Simulation summary

We ran r²SCAN+rVV10 on cubic Al(100) on tetragonal TlInTe<sub>2</sub>(100), lattice match 3 (remark: this method failed a lab check: work of separation) and found that its ideal work of separation is 0.405 J m⁻². We ran r²SCAN+rVV10 on rhombohedral GeTe(11-20) on tetragonal Ba<sub>2</sub>ZrO<sub>4</sub>(110), lattice match 2 and found that its ideal work of separation is 1.04 J m⁻², its minimum interfacial distance is 1.83 Å and its interface dipole Δ is 1.41 eV.